Calculated properties

lanthanum oxytelluride [I4/mmm], r2SCAN-optimized structure
functional: HLE17
calculated band gap: 1.72 eV

Ir4CaSi3 [P4/mmm]
functional: r²SCAN
quadrupole coupling size (Ir): 144 MHz
highest NQR line (Ir): 72.2 MHz

CsLiHgCl4 [P21/m]
functional: r2SCAN+rVV10
field gradient Vzz (Hg): -21.1 ×10²¹ V/m²
field gradient's asymmetry (Hg): 0.98
quadrupole coupling size (Hg): 197 MHz
highest NQR line (Hg): 114 MHz

AsTeSe3 [P21/m], holes
functional: HSE06 + spin-orbit coupling
Seebeck coefficient at 900 K (doping 1e+18 per cm³): 6 μV/K
Seebeck coefficient at 900 K (doping 1e+20 per cm³): 5 μV/K

Ti4Mn3Ir [Pmmm]
functional: r2SCAN + spin-orbit coupling
orbital moments (spins along b, Ir): 0.023 μB
orbital moments (spins along c, Ir): 0.021 μB

Sc2Rh5GaB2 [P4/mbm], holes
functional: r2SCAN + spin-orbit coupling
remark: The undoped crystal's own electrons and holes change the coefficient by 10 μV/K or more up to 10²¹ per cm³ at 300 K, up to 10²¹ at 600 K and up to 10²¹ at 900 K, and the second set's often at heavier doping and lower temperature too. Those values hang on the overlap, and on giving electrons and holes the same relaxation time. r2SCAN can close a real gap
highest power factor over relaxation time (600 K): 19 ×10¹⁰ W/(m K² s)
highest power factor over relaxation time (900 K): 21 ×10¹⁰ W/(m K² s)

P63/mmc AgCoO2(0001) on Pbca HfO2(011)
functional: r2SCAN+rVV10 with HSE06 band edges
remark: this method missed its lab check
conduction offset (film less substrate): -0.13 eV

AuKP2 [C2/c], 197Au Mössbauer spectrum
functional: r²SCAN
quadrupole splitting (Au): -7.73 mm/s
field gradient Vzz (Au): -72.9 ×10²¹ V/m²
field gradient's asymmetry (Au): 0.01

AuPd9Zr2 [P4/mmm], 197Au Mössbauer spectrum
functional: r²SCAN
quadrupole splitting (Au): 0.44 mm/s
field gradient Vzz (Au): 4.11 ×10²¹ V/m²
field gradient's asymmetry (Au): 0.00

BiAl2As [I-42d]
functional: r2SCAN+rVV10 and r2SCAN
electron polaron mass: 0.12 m_e
hole polaron mass: 0.38 m_e

Au2RhMg [I4/mmm], 197Au Mössbauer spectrum
functional: r²SCAN
quadrupole splitting (Au): 0.21 mm/s
field gradient Vzz (Au): 2.01 ×10²¹ V/m²
field gradient's asymmetry (Au): 0.00

GaCo3 [P63/mmc]
functional: r2SCAN + spin-orbit coupling
orbital moments (spins along c, Ga): -0.002 μB
orbital moments (spins along a, Ga): -0.001 μB

BiAu [Cmcm]
functional: r²SCAN
field gradient Vzz (Au): 5.95 ×10²¹ V/m²
field gradient's asymmetry (Au): 0.33
quadrupole coupling size (Au): 78.7 MHz
highest NQR line (Au): 40.0 MHz

IrPrP [I41md]
functional: r²SCAN
field gradient Vzz (Ir): 39.1 ×10²¹ V/m²
field gradient's asymmetry (Ir): 0.17
quadrupole coupling size (Ir): 772 MHz
highest NQR line (Ir): 388 MHz
field gradient's asymmetry (P): 0.18

hexagonal AgCoO2(0001)/hexagonal BN(0001) heterojunction
functional: r2SCAN+rVV10 with HSE06 band edges
remark: this method missed its lab check
conduction offset (film less substrate): 0.09 eV

Zn5AuCu2 [Fmmm]
functional: r²SCAN
quadrupole coupling size (Au): 33.7 MHz
highest NQR line (Au): 17.7 MHz

Au2NiLa6 [P21/c]
functional: r²SCAN
quadrupole coupling size (Au): 210 MHz
highest NQR line (Au): 111 MHz

Ir3ThB2 [P6/mmm], 193Ir Mössbauer spectrum
functional: r²SCAN
quadrupole splitting (Ir): 1.76 mm/s
field gradient Vzz (Ir): 10.2 ×10²¹ V/m²

Bi6MoO12 [R-3]
functional: r²SCAN
electron polaron mass: 1.9 m_e

Fd-3m Si(100) on I4/mcm TlSe(110)
functional: r2SCAN+rVV10
work of separation: 1.14 J/m²

W2CoCl10 [Cc]
functional: r2SCAN+U+rVV10 shifted to the HSE06 gap
calculated onset above band gap: 0.19 eV
onset of direct absorption at 10 per μm: 2.67 eV
direct absorption at 589 nm: 1.6 per μm
efficiency of an ideal solar cell 0.5 μm thick by direct absorption: 5.3 %

Mg3TeO6 [R-3], interstitial O
functional: r2SCAN with HSE06 band edges
transition level above valence band (+2/+1): 0.59 eV

Ir3MnLa2Ge4 [P-4m2]
functional: r²SCAN
field gradient Vzz (Mn): 0.83 ×10²¹ V/m²

zinc antimonite [P42/mbc], substitutional Te on the Sb site (TeSb)
functional: r2SCAN with HSE06 band edges
remark: further charges may be stable
zero phonon line (hole capture at charge -1): 2.72 eV
relaxation energy (hole capture at charge -1): 0.99 eV
mean phonon energy (hole capture at charge -1): 35 meV
lower bound on the Huang Rhys factor (hole capture at charge -1): 28.3
classical barrier to nonradiative capture (hole capture at charge -1): 0.76 eV
emission peak if radiative (hole capture at charge -1): 1.73 eV